DFT results

crystal; symmetry; theory; result
monoclinic ordered Ba₃AuI₁.₅Br₀.₅; No. 12; r²SCAN+rVV10; "average Ba Bader charge 1.24 e; average Au Bader charge -1.93 e; average I Bader charge -0.90 e; average Br Bader charge -0.92 e"
tetragonal In₆Pt₄La; No. 121; DFT (r2SCAN); "average La Bader charge 1.59 e; average Pt Bader charge -1.21 e; average In Bader charge 0.54 e"
orthorhombic Ga₉Pd₂Mg₃; No. 71; DFT (r2SCAN); "average Mg Bader charge 1.60 e; average Pd Bader charge -0.93 e; average Ga Bader charge -0.33 e"
rhombohedral Sn₂AuP; No. 166; DFT (r2SCAN); "average Au Bader charge -0.75 e; average Sn Bader charge 0.84 e; average P Bader charge -0.94 e"
cubic InSc₇; No. 225; DFT (r2SCAN); average In Bader charge -2.45 e
monoclinic Pt₃Pd₄; No. 12; DFT (r2SCAN); "average Pd Bader charge 0.07 e; average Pt Bader charge -0.09 e"
monoclinic U₂YNa₃Te₆; No. 12; r²SCAN+rVV10; "average Na Bader charge 0.86 e; average Y Bader charge 1.86 e; average U Bader charge 1.71 e; average Te Bader charge -1.31 e"
monoclinic Nd₂S₃O₁₂; No. 15; DFT (r2SCAN); "average Nd Bader charge 2.40 e; average S Bader charge 4.12 e; average O Bader charge -1.43 e"
hexagonal NbIr₂Ba₃O₉; No. 194; DFT (r2SCAN); "average Ba Bader charge 1.61 e; average Ir Bader charge 1.57 e; average Nb Bader charge 2.77 e; average O Bader charge -1.20 e"
tetragonal InZn₂Rh₅B₂; No. 127; DFT (r2SCAN); "average Rh Bader charge -0.43 e; average Zn Bader charge 0.65 e; average In Bader charge 0.56 e; average B Bader charge 0.14 e"
trigonal CaPdP₂O₈; No. 147; DFT (r2SCAN); "average Ca Bader charge 1.71 e; average Pd Bader charge 1.67 e; average P Bader charge 3.85 e; average O Bader charge -1.39 e"
Cm(SO4)Cl; P21/c; DFT (r2SCAN); "average Bader charge of Cm 2.26 e; average S Bader charge 4.11 e; average Cl Bader charge -0.69 e; average O Bader charge -1.42 e"
hexagonal ordered Ba₀.₅Sr₀.₅Pt; No. 187; DFT (r2SCAN); "average Ba Bader charge 1.19 e; average Sr Bader charge 1.36 e; average Pt Bader charge -1.27 e"
orthorhombic PtRh₃La₄; No. 25; DFT (r2SCAN); "average La Bader charge 1.34 e; average Rh Bader charge -1.30 e; average Pt Bader charge -1.47 e"
TlZnInF6; Imma; DFT (r2SCAN); "average Tl Bader charge 0.90 e; average Zn Bader charge 1.54 e; average In Bader charge 2.20 e; average F Bader charge -0.77 e"
SmCo9Si4; I4/mcm; DFT (r2SCAN); "average Sm Bader charge 1.67 e; average Co Bader charge -0.25 e; average Si Bader charge 0.14 e"
rhombohedral Bi₂Pd₃Mg₂; No. 160; DFT (r2SCAN); "average Mg Bader charge 1.59 e; average Pd Bader charge -0.99 e; average Bi Bader charge -0.11 e"
orthorhombic Pd₃LaGe; No. 63; DFT (r2SCAN); "average La Bader charge 1.64 e; average Pd Bader charge -0.58 e; average Ge Bader charge 0.11 e"
Ba2CaAsO6; Fm-3m; DFT (r2SCAN); "average Ba Bader charge 1.58 e; average Ca Bader charge 1.57 e; average As Bader charge 2.88 e; average O Bader charge -1.27 e"
orthorhombic Ag₂Y₃Ca; No. 26; DFT (r2SCAN); "average Ca Bader charge 1.28 e; average Y Bader charge 1.29 e; average Ag Bader charge -2.58 e"
monoclinic Zn₆Eu₁₁Sb₁₂; No. 12; r²SCAN+rVV10; "average Eu Bader charge 1.30 e; average Zn Bader charge 0.14 e; average Sb Bader charge -1.26 e"
tetragonal Rh₅Mg₂ScP₂; No. 127; DFT (r2SCAN); "average Sc Bader charge 1.55 e; average Mg Bader charge 1.65 e; average Rh Bader charge -0.86 e; average P Bader charge -0.26 e"
tetragonal Pt₄Pd₂Y₂Si; No. 139; DFT (r2SCAN); "average Y Bader charge 1.88 e; average Pd Bader charge -0.56 e; average Pt Bader charge -1.11 e; average Si Bader charge 1.76 e"
RbNa2MnI6; P1; r²SCAN+U+rVV10; "average Rb Bader charge 0.84 e; average Na Bader charge 0.87 e; average Mn Bader charge 1.19 e; average I Bader charge -0.63 e"
tetragonal Pd₂MgCa; No. 123; DFT (r2SCAN); "average Ca Bader charge 1.31 e; average Mg Bader charge 1.57 e; average Pd Bader charge -1.44 e"
C11H14BrNO3S; P-1; r²SCAN+rVV10; "average C Bader charge 0.11 e; average H Bader charge 0.08 e; average O Bader charge -1.33 e; average N Bader charge -1.46 e; average S Bader charge 3.17 e; average Br Bader charge -0.08 e"
monoclinic Zr₂AmF₁₂; No. 12; DFT (r2SCAN); "average Am Bader charge 2.82 e; average Zr Bader charge 2.93 e; average F Bader charge -0.72 e"
monoclinic Sr₂GeAs₂; No. 14; r²SCAN+rVV10; "average Sr Bader charge 1.42 e; average Ge Bader charge -0.10 e; average As Bader charge -1.37 e"
delafossite AgLuO₂; No. 166; DFT (r2SCAN); "average Ag Bader charge 0.49 e; average Lu Bader charge 2.19 e; average O Bader charge -1.34 e"
rhombohedral MnTl₃K₃Br₈; No. 166; r²SCAN+U+rVV10; "average K Bader charge 0.84 e; average Tl Bader charge 0.68 e; average Mn Bader charge 1.37 e; average Br Bader charge -0.74 e"
Al3BC3; P63/mmc; DFT (r2SCAN); "average Al Bader charge 2.40 e; average B Bader charge 1.95 e; average C Bader charge -3.04 e"
C10H8Br2N2Pd; C2/c; r²SCAN+rVV10; "average N Bader charge -1.26 e; average H Bader charge 0.11 e; average Pd Bader charge 0.65 e; average C Bader charge 0.19 e; average Br Bader charge -0.48 e"